{"compound": "SnAuAg2", "space_group": "Pmmn", "method": "PET-OMat-S (machine-learned potential)", "shear modulus (Hill average) [GPa]": 14.79, "Young's modulus (Hill average) [GPa]": 41.70}
{"compound": "AlScY6N8", "space_group": "C2/m", "method": "SevenNet-0 (machine-learned potential)", "shear modulus (Hill average) [GPa]": 81.81, "Young's modulus (Hill average) [GPa]": 209.9}
{"compound": "MnFe3", "space_group": "P2/m", "method": "MACE-MPA-0 (machine-learned potential)", "shear modulus (Hill average) [GPa]": 80.95, "Young's modulus (Hill average) [GPa]": 197.4, "Poisson's ratio (Hill average)": 0.219, "longitudinal speed of sound in a polycrystal [km/s]": 5.261, "transverse speed of sound in a polycrystal [km/s]": 3.155, "elastic Debye temperature [K]": 462.3}
{"compound": "YBr3", "space_group": "Pm-3m", "method": "DFT-PBEsol", "shear modulus (Hill average) [GPa]": 14.94, "Young's modulus (Hill average) [GPa]": 38.81, "elastic constant C11 [GPa]": 84.74, "elastic constant C12 [GPa]": 5.87, "elastic constant C44 [GPa]": 6.73}
{"compound": "half-Heusler SnPdHf", "method": "DFT-r2SCAN", "shear modulus (Hill average) [GPa]": 64.48, "Young's modulus (Hill average) [GPa]": 167.1, "elastic constant C11 [GPa]": 205.1, "elastic constant C12 [GPa]": 101.8, "elastic constant C44 [GPa]": 74.78}
{"compound": "NiCoGeSi", "space_group": "Pm", "method": "MACE-MPA-0 (machine-learned potential)", "shear modulus (Hill average) [GPa]": 76.32, "Young's modulus (Hill average) [GPa]": 198.4, "Poisson's ratio (Hill average)": 0.300, "longitudinal speed of sound in a polycrystal [km/s]": 6.086, "transverse speed of sound in a polycrystal [km/s]": 3.253, "elastic Debye temperature [K]": 465.3}
{"compound": "B2Al2P3As", "space_group": "Amm2", "method": "PET-OMAD-S+D3(BJ) (machine-learned potential)", "shear modulus (Hill average) [GPa]": 56.74, "Young's modulus (Hill average) [GPa]": 145.4, "Poisson's ratio (Hill average)": 0.281, "Vickers hardness (empirical estimate) [GPa]": 8.568, "longitudinal speed of sound in a polycrystal [km/s]": 7.637, "transverse speed of sound in a polycrystal [km/s]": 4.215}
{"compound": "FePdB2", "space_group": "Imma", "method": "PET-OMat-S (machine-learned potential)", "shear modulus (Hill average) [GPa]": 88.51, "Young's modulus (Hill average) [GPa]": 236.6}
{"compound": "MnHfNi2O6", "space_group": "R3", "method": "PET-OMat-S (machine-learned potential)", "remark": "not the ground state", "shear modulus (Hill average) [GPa]": 79.37, "Young's modulus (Hill average) [GPa]": 205.1, "elastic constant C11 [GPa]": 299.8, "elastic constant C12 [GPa]": 139.0, "elastic constant C13 [GPa]": 103.1, "elastic constant C33 [GPa]": 218.1}
{"compound": "MnTiCa2O6", "space_group": "P4/mmm", "method": "MACE-MPA-0 (machine-learned potential)", "remark": "not the ground state", "shear modulus (Hill average) [GPa]": 95.90, "Young's modulus (Hill average) [GPa]": 241.8, "elastic constant C11 [GPa]": 313.1, "elastic constant C12 [GPa]": 89.24, "elastic constant C13 [GPa]": 99.16, "elastic constant C33 [GPa]": 315.1}
{"compound": "Bi2AlGa", "space_group": "P-4m2", "method": "PET-MAD-S 1.6 (machine-learned potential)", "shear modulus (Hill average) [GPa]": 23.47, "Young's modulus (Hill average) [GPa]": 59.68, "elastic constant C11 [GPa]": 80.64, "elastic constant C12 [GPa]": 17.19, "elastic constant C13 [GPa]": 33.10, "elastic constant C33 [GPa]": 63.87}
{"compound": "GaSc3N4", "space_group": "Pmmm", "method": "DFT-PBEsol", "shear modulus (Hill average) [GPa]": 141.9, "Young's modulus (Hill average) [GPa]": 348.4, "Poisson's ratio (Hill average)": 0.227, "longitudinal speed of sound in a polycrystal [km/s]": 8.947, "transverse speed of sound in a polycrystal [km/s]": 5.315}
{"compound": "Ta5NbHf4Si6", "space_group": "P3", "method": "PET-OMAD-S (machine-learned potential)", "shear modulus (Hill average) [GPa]": 77.22, "Young's modulus (Hill average) [GPa]": 201.2, "elastic constant C11 [GPa]": 301.6, "elastic constant C12 [GPa]": 141.1, "elastic constant C13 [GPa]": 79.58, "elastic constant C33 [GPa]": 325.9}
{"compound": "LiI", "space_group": "Fm-3m", "method": "PBE+D3(BJ)", "shear modulus (Hill average) [GPa]": 17.06, "Young's modulus (Hill average) [GPa]": 41.70, "elastic constant C11 [GPa]": 47.81, "elastic constant C12 [GPa]": 13.66, "elastic constant C44 [GPa]": 17.04, "experiment": "shear modulus = 10.89 GPa (rock salt, single crystal, 295 K, Hill average of single-crystal constants, ultrasonic pulse), Young's modulus = 27.45 GPa (NaCl structure, polycrystal, 298 K, Voigt-Reuss-Hill average of single-crystal constants, from single-crystal elastic constants), C11 = 28.5 GPa (rock salt, single crystal), C12 = 14.21 GPa (NaCl structure, single crystal, 298 K, adiabatic, ultrasonic), C44 = 13.5 GPa (rock salt, single crystal)"}
{"compound": "HfLaKO4", "space_group": "P4/nmm", "method": "DFT-r2SCAN", "shear modulus (Hill average) [GPa]": 44.72, "Young's modulus (Hill average) [GPa]": 116.3, "elastic constant C11 [GPa]": 184.5, "elastic constant C12 [GPa]": 35.02, "elastic constant C13 [GPa]": 76.65}
{"compound": "Ga2FeSe4", "space_group": "I-42m", "method": "PET-OMat-S (machine-learned potential)", "shear modulus (Hill average) [GPa]": 20.56, "Young's modulus (Hill average) [GPa]": 51.96, "highest zone-centre vibration of the computed cell [cm⁻¹]": 255.0, "Poisson's ratio (Hill average)": 0.264, "longitudinal speed of sound in a polycrystal [km/s]": 3.624, "transverse speed of sound in a polycrystal [km/s]": 2.053}
{"compound": "HgCd3Se4", "space_group": "P-43m", "method": "DFT (LDA)", "remark": "doubtful", "shear modulus (Hill average) [GPa]": 14.18, "Young's modulus (Hill average) [GPa]": 39.23, "elastic constant C11 [GPa]": 66.59, "elastic constant C12 [GPa]": 50.75, "elastic constant C44 [GPa]": 20.93, "Poisson's ratio (Hill average)": 0.383}
{"compound": "L11 AgPt", "method": "EAM (force field)", "shear modulus (Hill average) [GPa]": 55.24, "Young's modulus (Hill average) [GPa]": 151.1, "energy relative to the P63/mmc structure [meV/atom]": -1.84, "Poisson's ratio (Hill average)": 0.368, "longitudinal speed of sound in a polycrystal [km/s]": 4.009, "transverse speed of sound in a polycrystal [km/s]": 1.834}
{"compound": "Ge2SSe", "space_group": "R-3m", "method": "PET-OMat-S (machine-learned potential)", "shear modulus (Hill average) [GPa]": 33.92, "Young's modulus (Hill average) [GPa]": 85.03, "elastic constant C11 [GPa]": 102.0, "elastic constant C12 [GPa]": 28.86, "elastic constant C13 [GPa]": 43.27, "elastic constant C33 [GPa]": 82.94}
{"compound": "In3TiN4", "space_group": "Pm-3m", "method": "GFN1-xTB (tight binding)", "shear modulus (Hill average) [GPa]": 103.0, "Young's modulus (Hill average) [GPa]": 238.8, "elastic constant C11 [GPa]": 295.2, "elastic constant C12 [GPa]": 27.32, "elastic constant C44 [GPa]": 86.37}
{"compound": "TaSbO5", "space_group": "Amm2", "method": "MACE-MPA-0 (machine-learned potential)", "shear modulus (Hill average) [GPa]": 78.62, "Young's modulus (Hill average) [GPa]": 206.2, "highest zone-centre vibration of the computed cell [cm⁻¹]": 892.7}
{"compound": "NiAgK2F6", "space_group": "Fm-3m", "method": "SevenNet-0 (machine-learned potential)", "shear modulus (Hill average) [GPa]": 14.01, "Young's modulus (Hill average) [GPa]": 39.14, "elastic constant C11 [GPa]": 80.77, "elastic constant C12 [GPa]": 54.32, "elastic constant C44 [GPa]": 14.56}
{"compound": "WTaCN", "space_group": "Cm", "method": "PET-MAD-S 1.6 (machine-learned potential)", "shear modulus (Hill average) [GPa]": 185.9, "Young's modulus (Hill average) [GPa]": 458.0, "Poisson's ratio (Hill average)": 0.232, "longitudinal speed of sound in a polycrystal [km/s]": 5.925, "transverse speed of sound in a polycrystal [km/s]": 3.500, "elastic Debye temperature [K]": 524.0}
{"compound": "YIn2N3", "space_group": "Immm", "system": "on the lattice of YSc2N3", "method": "MACE-MPA-0 (machine-learned potential)", "shear modulus (Hill average) [GPa]": 107.3, "Young's modulus (Hill average) [GPa]": 276.8}
{"compound": "Pb2ZrNbO6", "space_group": "P4mm", "method": "MACE-MPA-0 (machine-learned potential)", "shear modulus (Hill average) [GPa]": 22.64, "Young's modulus (Hill average) [GPa]": 63.44, "energy relative to the P4/mmm structure [meV/atom]": -28.62}
{"compound": "Hg5CdTe6", "space_group": "P31m", "method": "Stillinger-Weber (force field)", "shear modulus (Hill average) [GPa]": 15.28, "Young's modulus (Hill average) [GPa]": 40.91, "elastic constant C11 [GPa]": 63.89, "elastic constant C12 [GPa]": 33.15, "elastic constant C13 [GPa]": 30.03, "elastic constant C33 [GPa]": 67.02}
{"compound": "PbGeMoO6", "space_group": "P312", "method": "PET-MAD-S 1.6 (machine-learned potential)", "shear modulus (Hill average) [GPa]": 40.22, "Young's modulus (Hill average) [GPa]": 106.9, "elastic constant C11 [GPa]": 229.1, "elastic constant C12 [GPa]": 124.3, "elastic constant C13 [GPa]": 58.12, "elastic constant C33 [GPa]": 105.2}
{"compound": "In2SSe2", "space_group": "P-3m1", "method": "PET-OMat-S+D3(BJ) (machine-learned potential)", "shear modulus (Hill average) [GPa]": 18.45, "Young's modulus (Hill average) [GPa]": 47.96, "elastic constant C11 [GPa]": 95.43, "elastic constant C12 [GPa]": 35.67, "elastic constant C13 [GPa]": 18.78, "elastic constant C33 [GPa]": 48.28}
{"compound": "Li2SbTaO6", "space_group": "R3", "method": "MACE-MPA-0+D3(BJ) (machine-learned potential)", "shear modulus (Hill average) [GPa]": 38.99, "Young's modulus (Hill average) [GPa]": 100.9, "elastic constant C11 [GPa]": 204.5, "elastic constant C12 [GPa]": 84.29, "elastic constant C13 [GPa]": 20.43, "elastic constant C33 [GPa]": 123.2}
{"compound": "InSc3N4", "space_group": "Pm-3m", "method": "PET-MAD-S 1.6 (machine-learned potential)", "shear modulus (Hill average) [GPa]": 144.0, "Young's modulus (Hill average) [GPa]": 347.4, "elastic constant C11 [GPa]": 367.3, "elastic constant C12 [GPa]": 111.8, "elastic constant C44 [GPa]": 156.0}
{"compound": "InAs", "space_group": "P63mc", "system": "on the lattice of InSb", "method": "vdW-DF-C09", "remark": "doubtful", "shear modulus (Hill average) [GPa]": 19.08, "Young's modulus (Hill average) [GPa]": 41.62, "elastic constant C11 [GPa]": 44.52, "elastic constant C12 [GPa]": 6.58, "elastic constant C13 [GPa]": 0.39, "elastic constant C33 [GPa]": 48.72, "experiment": "unstrained InAs (F-43m): shear modulus = 28 GPa, Young's modulus = 74 GPa"}
{"compound": "Zn3CdS2Se2", "space_group": "R3m", "method": "MACE-MPA-0 (machine-learned potential)", "shear modulus (Hill average) [GPa]": 23.61, "Young's modulus (Hill average) [GPa]": 62.16, "elastic constant C11 [GPa]": 93.16, "elastic constant C12 [GPa]": 39.90, "elastic constant C13 [GPa]": 33.24, "elastic constant C33 [GPa]": 109.9}